First-principles data

compound & symmetry & case & functional & remark & result \\
\hline
gas-phase ligand exchange MgCp2 + AlH3 → MgHCp + AlH2Cp & - & - & collision-limit rate theory on PBE0-D3(BJ)//ωB97X-D3(BJ) & not checked against measurements; no saddle was found, and the real rate may be far lower & log10 of an upper bound on the rate constant in cm³ molecule⁻¹ s⁻¹ (100 °C, high-pressure limit) -14.9; log10 of an upper bound on the rate constant in cm³ molecule⁻¹ s⁻¹ (200 °C, high-pressure limit) -13.3; log10 of an upper bound on the rate constant in cm³ molecule⁻¹ s⁻¹ (300 °C, high-pressure limit) -12.2; log10 of an upper bound on the rate constant in cm³ molecule⁻¹ s⁻¹ (400 °C, high-pressure limit) -11.4 \\
2H-stacked WSe₂ (P63/mmc) in which bromine substitutes for 1.56% of the selenium atoms (impurity density 5.0×10²⁰ cm⁻³) & - & bulk layered host at its undoped r2SCAN+rVV10 lattice constants, regularly spaced neutral dopants, without spin-orbit effects & TASK on r²SCAN+rVV10 geometries & not checked against measurements; its carriers are neither clearly free nor bound; the conduction band edge is ill-defined & shift on doping of the lowest level into which the conduction band edge splits (majority spin) -0.175 eV; spectral weight of the lowest level into which the conduction band edge splits (majority spin) 28 %; shift on doping of the second-lowest level into which the conduction band edge splits (majority spin) -0.061 eV; spectral weight of the second-lowest level into which the conduction band edge splits (majority spin) 49 %; shift on doping of the third-lowest level into which the conduction band edge splits (majority spin) 0.067 eV; spectral weight of the third-lowest level into which the conduction band edge splits (majority spin) 8 % \\
HfO₂ & Pca2₁, orthorhombic & pair made of oxygen-site carbon and hafnium-site lanthanum, charge 0, spin 1/2, on the O site with 4 Hf at a mean 2.18 Å, about C1 symmetry, nucleus: La with 7 O at 2.28 to 2.77 Å and 1 C at 2.58 Å, part of the defect, 2.58 Å from the atom with the most spin & HSE06 & the electron may be partly the host's own; the isotropic part lacks core polarization & isotropic ¹³⁹La hyperfine coupling a -16.1 MHz; axial ¹³⁹La hyperfine coupling b (A∥ = a + 2b) 7.43 MHz \\
ZrSiO₄ glass & - & reaction Zr-O + NH3 → Zr-NH2 + H-O of one molecule with one Zr-O bond, for one 1.98 Å Zr–O bond chosen for its low-energy transition state, attacked Zr coordinated by 6 O, leaving O by 2 Zr, Zr–O–Zr angle 103° & PBE0-D3(BJ) on r²SCAN+rVV10 geometries & a learned potential made the glass & calculated gap of the cell at Γ (before the molecule comes) 6.17 eV; calculated gap of the cell at Γ (with the molecule beside it, before it reacts) 6.17 eV \\
BN & F-43m & interstitial Ti, neutral, 1e20 defects/cm³ & HSE06 (partly with r²SCAN force constants) + T-matrix and Boltzmann transport & the same calculation in r2SCAN missed its lab check; from a small supercell, whose images affect the defect strongly & lattice thermal conductivity at 300 K (with only the defect's force-constant change, as if it had no mass) 370 W/(m K) \\
Si(OH)₃-Si(GeH₃)₃/F⁻ etch reaction (SiGe cluster model, Si-Si bond breaking, aqueous) & - & associative pathway, 3 additional explicit waters, etchant concentration 1 mol/L & r²SCAN-D4/SMD//B3LYP-D4 & this method missed its lab check & Gibbs energy of the product complex relative to the separated reactants (25 °C) -71.6 kJ/mol \\
surface-bound Si₂H₆ on (210)-oriented HfSi (silicon termination, axial lengths b < c < a) & - & - & detailed balance with unit sticking on optB88-vdW//rev-vdW-DF2 & the same calculation in rev-vdW-DF2 missed its lab check on binding energies; an adsorbate has partly split & log10 of the desorption rate constant in s⁻¹ (200 °C) -2.1; log10 of the desorption rate constant in s⁻¹ (300 °C) 1.3; log10 of the desorption rate constant in s⁻¹ (400 °C) 3.7 \\
β-Si₃N₄(0001) with 6.0 NH₂/nm² and 6.0 NH/nm² & - & band of the antisymmetric C-H stretch of CH3 bonded to C (2 modes per cell) at the reacting site after the step N-Hf(NH2)(NEtMe)2* + NH3 → N-Hf(NH2)2(NEtMe)* + HNEtMe (earlier: Hf(NEtMe)4 binds at N-H and loses NEtMe as HNEtMe, then NH3 replaces the grafted group's NEtMe with NH2, releasing HNEtMe), cell area 1.5 nm² & r²SCAN+rVV10 & not checked against measurements; the product may have lower forms & infrared intensity (per cell, field normal to the surface) 10 km/mol \\
reaction Rh(CH2CHCHCH2)(Cp)* + O* → Rh(cyclo[CCHCHCHCH])(CH2CHCHCH2)* + OH* on Rh(211) precovered with 7.9 O per nm² & - & surface cell area 1.78 nm² & rev-vdW-DF2 & this method missed its lab check on clean surfaces' barriers; the layer rearranges into a higher form than its reference, and a lower one may exist; the barrier may be too high, as the path starts above the reactants' lowest state; the surface itself rearranges & activation barrier from the separately adsorbed reactants 1.90 eV \\
amorphous ternary oxide containing indium and gallium in a mole ratio of 3 to 1 & - & O atom (bonded to 3 In; to 4 In without the defect; 3.06 Å from the defect) at an O vacancy with one H 3.7 Å away (charge -1; as H on metal; the missing O was bonded to 2 In and 1 Ga; the metals nearest to the vacant site are In at 2.0 Å, In at 2.0 Å, In at 3.4 Å, In at 3.4 Å and In at 3.5 Å) & r2SCAN & not checked against measurements; a learned potential made the glass; metals trap two of the electrons, and in HSE06 such forms are almost never as stable as charge +1; without the cell's charged background, about 0.2 eV higher per unit of positive charge; with the core hole its sign may differ & initial-state O 1s binding-energy shift (relative to its element's mean in the defect-free film) -0.49 eV; initial-state O 1s binding-energy shift (relative to the same atom without the defect) -0.34 eV \\
interstitial H near the HfO₂/In-terminated InAs(001) interface & - & 1.8 Å into the InAs from interface 1, the upper cation-terminated (001) face of InAs against HfO2, bonded to 1 O at charge +1, bonded to 1 In at charge -1, Fermi level at the VBM of InAs, against H2 molecules & r2SCAN & one site in one model; not checked against measurements & formation energy (charge 0) 1.63 eV; formation energy (charge -1) 1.57 eV \\
alpha-quartz SiO2 & P3221 & S on O's site next to interstitial O, charge -1, spin 1/2, about C1 symmetry, nucleus: O with 2 Si at 1.57 to 1.71 Å, 2.72 Å from the atom with the most spin & PBEsol on HSE06 geometries & this charge is never the stable one & isotropic ¹⁷O hyperfine coupling a 0.26 MHz; axial ¹⁷O hyperfine coupling b (A∥ = a + 2b) -2.98 MHz; quadrupole coupling eQVzz/h of ¹⁷O -5.03 MHz; net spin on the atom (in its Voronoi cell) 0.020 electrons \\
gas-phase reaction GeHI₃ + HI → GeI₄ + H₂ & - & - & CCSD(T)//ωB97X-D3(BJ) & the same calculation in ωB97M-V missed its lab check on activation energies; its basis overbinds saddles with such heavy atoms, so the barrier is probably too low & activation enthalpy at 298 K (from separated reactants, singlet path) 179.3 kJ/mol \\
amorphous InGaZnO_x (In/Ga/Zn molar ratio 5/1/3) & - & In atom (bonded to 5 O at 2.08 to 2.22 Å), quenched sample no. 6, free of defects & r2SCAN & such values missed their lab check, which had only other elements; a learned potential made the glass & quadrupole coupling C_Q of ¹¹⁵In 106 MHz; field-gradient asymmetry η 0.04 \\
initially clean Mo(100) with 1.3 N atoms added per nm² & - & recoil ejection of MoN from the surface, kick along the outward normal to the group MoN as a whole with ligands that it shared with its neighbours, which has 9 Mo-Mo and 4 N-Mo bonds to the surface and whose Mo lies 0.60 Å below the highest atom, 0.79 nm² cell at 0 K & r²SCAN molecular dynamics & this method missed its lab check on differences between elements' cohesive energies; r2SCAN probably overstates the slab's magnetism; the threshold for a recoil of one of its atoms alone could be quite different & threshold recoil energy (at which the Mo leaves as Mo) 7.84 eV \\
OH-terminated amorphous Ta₂O₅ (4.7 OH/nm²) & - & reaction O-H* + O-Ti(NMe2)3* → (O)2Ti(NMe2)2* + HNMe2 (later ligand exchange; following O-H* + Ti(NMe2)4 → O-Ti(NMe2)3* + HNMe2; the grafted Ti is bonded to two O and one OH of the surface), 1.27 nm² surface cell & HSE06-D3(BJ)//r²SCAN+rVV10 & not checked against measurements; one patch of a glass that a learned potential made & reaction energy (to the separated products) -0.40 eV; reaction energy (to the adsorbed products, before desorption) -0.64 eV; desorption energy of the gaseous product 0.24 eV \\